prereaction complex for gas-phase formation of NiH(SH)(CO)3 from Ni(CO)3 and H2S by oxidative addition (OA), singlet by ωB97X-D3(BJ) -> S − S(separated reactants) at 298 K and 1 bar -130.6 J/(mol K), sum of Hirshfeld charges on the atoms of the first reactant -0.20 e
the reactant complex of the gas-phase ligand exchange SiHCl(CH3)2 + BH3 → SiH2ClCH3 + BH2CH3, singlet by ωB97X-D3(BJ) -> S − S(separated reactants) at 298 K and 1 bar -145.7 J/(mol K), r(Si–B) for the extra bond linking the two reactants 2.16 Å, Si-B MBO (additional reactant–reactant bond) 0.36, r(H–B) for the extra bond linking the two reactants 1.28 Å, H-B MBO (additional reactant–reactant bond) 0.45, sum of Hirshfeld charges on the atoms of the first reactant 0.19 e
reaction intermediate of ZrHCl3 + BH3 → ZrH2Cl2 + BH2Cl (ligand exchange, gas phase), singlet, with both the old and the new bonds by ωB97X-D3(BJ) -> S − S(separated reactants) at 298 K and 1 bar -148.8 J/(mol K), r(Zr–B) for the extra bond linking the two reactants 2.41 Å, Zr-B MBO (additional reactant–reactant bond) 0.36, r(Zr–H) for the extra bond linking the two reactants 2.17 Å, Zr-H MBO (additional reactant–reactant bond) 0.20, sum of Hirshfeld charges on the atoms of the first reactant 0.10 e
product complex of the gas-phase abstraction SiH(N(CH3)2)3 + O → SiH(N(CH2)(CH3))(N(CH3)2)2 + OH, triplet by ωB97X-D3(BJ) -> S − S(separated reactants) at 298 K and 1 bar -104.6 J/(mol K), sum of Hirshfeld charges on the atoms of the first reactant 0.19 e, fragment spin population of reactant 1 1.01
intermediate of the gas-phase ligand exchange Hf(N(CH3)2)4 + AlH(CH3)2 → HfH(N(CH3)2)3 + Al(N(CH3)2)(CH3)2, singlet, with both the old and the new bonds by ωB97X-D3(BJ) -> S − S(separated reactants) at 298 K and 1 bar -210.5 J/(mol K), r(Hf–Al) for the extra bond linking the two reactants 3.02 Å, Hf-Al MBO (additional reactant–reactant bond) 0.16, sum of Hirshfeld charges on the atoms of the first reactant 0.15 e
intermediate of the gas-phase reaction HfCl4 + Si(OH)3(Si(OH)3) → Hf(Si(OH)3)Cl3 + SiCl(OH)3, singlet, whose only reacting bonds are the old Si-Si and the new Si-Cl, off the path; second reactant: a molecular model of an oxygen vacancy, which is an Si-Si bond; surface modeled: silica by ωB97X-D3(BJ) -> S − S(separated reactants) at 298 K and 1 bar -209.0 J/(mol K), Hf-O distance (shortest additional bond between the two reactants) 2.16 Å, Hf-O Mayer bond order (shortest additional bond between the two reactants) 0.57, Hf-O distance (longest additional bond between the two reactants) 2.29 Å, Hf-O Mayer bond order (longest additional bond between the two reactants) 0.36, sum of Hirshfeld charges on the atoms of the first reactant -0.28 e
product complex of the gas-phase silylation Ru(CH2CHCH2)2(cod) + Si2H6 → Ru(CH2CHCH2)(SiH3)(cod) + SiH3CH2CHCH2, singlet; cod: 1,5-cyclooctadiene by ωB97X-D3(BJ) -> S − S(separated reactants) at 298 K and 1 bar -168.5 J/(mol K), carbon–silicon interatomic distance (shorter additional reactant–reactant bond) 2.64 Å, C–Si Mayer bond order (shorter extra bond linking the reactants) 0.20, r(C-Si) for the longer additional inter-reactant bond 2.69 Å, Mayer bond order of the longer additional C-Si bond between the two reactants 0.14, sum of Hirshfeld charges on the atoms of the first reactant 0.12 e
the product complex of the gas-phase ligand exchange TaH2(CH3O)3 + AlH3 → TaH3(CH3O)2 + AlH2(CH3O), singlet by ωB97X-D3(BJ) -> S − S(separated reactants) at 298 K and 1 bar -164.4 J/(mol K), r(O–Al) for the extra bond linking the two reactants 1.85 Å, O-Al MBO (additional reactant–reactant bond) 0.63, sum of Hirshfeld charges on the atoms of the first reactant 0.09 e
an intermediate of the gas-phase ligand exchange MoO2Br2 + TiCl4 → MoO2BrCl + TiBrCl3, singlet, with both the old and the new bonds by ωB97X-D3(BJ) -> S − S(separated reactants) at 298 K and 1 bar -160.9 J/(mol K), sum of Hirshfeld charges on the atoms of the first reactant 0.04 e
post-reactive complex in the gas-phase reaction of Rh(NH2)F5 with NH3 to give Rh(NH2)2F4 and HF, doublet by ωB97X-D3(BJ) (remark: spin-contaminated) -> S − S(separated reactants) at 298 K and 1 bar -133.3 J/(mol K), r(F–H) for the extra bond linking the two reactants 1.53 Å, F-H MBO (additional reactant–reactant bond) 0.13, sum of Hirshfeld charges on the atoms of the first reactant -0.40 e, fragment spin population of reactant 1 1.93
gas-phase Al(C2H5)3 + NH2 abstraction product complex before separation into Al(C2H4)(C2H5)2 and NH3, doublet by ωB97X-D3(BJ) -> S − S(separated reactants) at 298 K and 1 bar -142.4 J/(mol K), r(Al–N) for the extra bond linking the two reactants 2.06 Å, Al-N MBO (additional reactant–reactant bond) 0.53, sum of Hirshfeld charges on the atoms of the first reactant -0.14 e, fragment spin population of reactant 1 0.98
association complex formed by Ta(CH3)2Cl3 and Al(CH3)3 in the gas phase before they exchange ligands to yield Ta(CH3)3Cl2 and Al(CH3)2Cl, singlet by ωB97X-D3(BJ) -> S − S(separated reactants) at 298 K and 1 bar -162.6 J/(mol K), sum of Hirshfeld charges on the atoms of the first reactant 0.23 e